DFT results

Within ωB97X-V, the product complex (PC) for the ligand exchange WOF₄(g) + AlI₃(g) → WOF₃I(g) + AlFI₂(g) (singlet) is found to have an Al-F bond distance (bond that forms during the reaction) of 1.76 angstrom and a Mayer bond order for the aluminum–fluorine bond established in the course of the reaction of 0.73. the pre-reactive complex for gas-phase ligand exchange between HfHF₃ and AlH₃ to form HfH₂F₂ and AlH₂F (singlet) was studied in ωB97X-D3(BJ), where its Al-F bond distance (bond that forms during the reaction) equals 3.81 angstrom and its Mayer bond order for the aluminum–fluorine bond established in the course of the reaction equals 0.00.